Simulation summary

According to SevenNet-0 (machine-learned potential), copper cadmium indium selenide (CuCd2InSe4) in Cm has a V/N of 27.7 Å³/atom.
At the GGA-PBEsol level, vanadium iridium carbide (V2IrC) in R-3m shows a V/N of 11.2 Å³/atom.
At the PET-MAD-S 1.6 (machine-learned potential) level, the Cd-La-Zn-In compound CdLaZnIn2 in I-4m2 shows a V/N of 24.2 Å³/atom.
At the GGA-PBEsol level, MoRh2Si in P4/mmm shows a V/N of 13.4 Å³/atom.